crystal; method; remark; thermal conductivity (Allen-Feldman, 100 K) [W m-1 K-1]; thermal conductivity (Allen-Feldman, 150 K) [W m-1 K-1]; thermal conductivity (Allen-Feldman, 200 K) [W m-1 K-1]; thermal conductivity (Allen-Feldman, 250 K) [W m-1 K-1]; thermal conductivity (Allen-Feldman, 400 K) [W m-1 K-1]; thermal conductivity (Allen-Feldman, 500 K) [W m-1 K-1]
Zr0.48La0.26Si0.14Ti0.12Ox glass; r2SCAN+rVV10; "a learned potential made the glass; this method failed its lab check; its conductivities tend to be low"; 0.419; 0.579; 0.694; 0.774; 0.901; 0.940
Sn0.45Al0.28In0.27Ox glass; r2SCAN+rVV10; "a learned potential made the glass; this method failed its lab check; its conductivities tend to be low"; 0.414; 0.567; 0.678; 0.757; 0.884; 0.924